Simulation summary

substitutional Cl on Mo sites at the (112)[1-10] symmetric tilt grain boundary of C11b-MoSi2, most stable site, one solute atom per 0.82 nm² | r2SCAN meta-GGA | solute-to-nearest-Si distance for the Cl solute: 2.42 angstrom | solute-to-nearest-Mo distance for the Cl solute: 2.55 angstrom | site volume of the Cl solute from Voronoi tessellation: 17.3 Å3
Cl substituting for Si at the coincidence interface of Pnma NiSi(010) with two sheets of graphene, most stable site, one solute atom per 1.13 nm², matched at 4:21 surface cells, rotated by 12.6°, graphene strained by 2.4% and 1% | r²SCAN+rVV10 (remark: an idealized interface, with no sites tried inside the graphene) | solute-to-nearest-Si distance for the Cl solute: 2.15 angstrom | solute-to-nearest-Ni distance for the Cl solute: 2.26 angstrom | solute-to-nearest-C distance for the Cl solute: 2.82 angstrom | q_Bader of the Cl solute: -0.73 e | site volume of the Cl solute from Voronoi tessellation: 21.6 Å3
Cl substituting for Ni at the metastable form of the coincidence interface of Si-terminated NiSi2(111) with N-terminated TiN(111), most stable site, one solute atom per 0.88 nm², matched at 7:12 surface cells, rotated by 10.9°, TiN strained by -2.8% and -2.8% | r2SCAN meta-GGA (remark: an idealized interface, with no sites tried inside the TiN; the clean interface may be only metastable) | solute-to-nearest-Si distance for the Cl solute: 2.13 angstrom | solute-to-nearest-Ni distance for the Cl solute: 2.41 angstrom | solute-to-nearest-N distance for the Cl solute: 2.85 angstrom | q_Bader of the Cl solute: -0.76 e | site volume of the Cl solute from Voronoi tessellation: 18.5 Å3
Cl-for-Si substitution at the CoSi2(111)/3C-SiC(111) coincidence-lattice interface with Si/Si terminations, most stable site, one solute atom per 1.10 nm², matched at 9:13 surface cells, rotated by 13.9°, SiC strained by 1.5% and 1.5% | r2SCAN meta-GGA (remark: an idealized interface, with no sites tried inside the SiC) | solute-to-nearest-Si distance for the Cl solute: 2.19 angstrom | solute-to-nearest-Co distance for the Cl solute: 2.27 angstrom | solute-to-nearest-C distance for the Cl solute: 3.01 angstrom | q_Bader of the Cl solute: -0.76 e | atomic magnetic moment of the Cl solute, Hirshfeld partitioning: 0.00 μB | site volume of the Cl solute from Voronoi tessellation: 15.9 Å3
Mo-site Cl at the commensurate MoSi2(110)/TaN(0001) heterointerface, with tetragonal MoSi2 and Ta-terminated TaN of WC type, most stable site, one solute atom per 0.71 nm², matched at 4:9 surface cells, rotated by 0.1°, TaN strained by 2.8% and 2.5% | r2SCAN meta-GGA (remark: an idealized interface, with no sites tried inside the TaN) | solute-to-nearest-Si distance for the Cl solute: 2.44 angstrom | solute-to-nearest-Mo distance for the Cl solute: 2.65 angstrom | solute-to-nearest-Ta distance for the Cl solute: 2.67 angstrom | q_Bader of the Cl solute: -0.82 e | site volume of the Cl solute from Voronoi tessellation: 16.9 Å3